TiMoC₂ in R3̄m was studied in DFT-r2SCAN, where its relative energy of the chalcopyrite form equals 537 meV per atom.